First-principles data

| crystal | system | functional | remark | net Bader charge on the adsorbate's original atoms [e] | work function change on adsorption [eV] |
|---|---|---|---|---|---|
| O$_3$ on pristine WC(0001) with an outermost W layer | coverage 1.14 per nm², reacted: split into 3 × O (on W), 2 O-O bonds opened | r²SCAN+rVV10 | - | -3.40 | 0.29 |
| HCl on clean IrO$_2$(110) | coverage 0.83 per nm², reacted: split into Cl (on Ir) and H (on O), 1 Cl-H bond opened | r²SCAN+rVV10 | the thin slab distorts | 0.15 | 0.11 |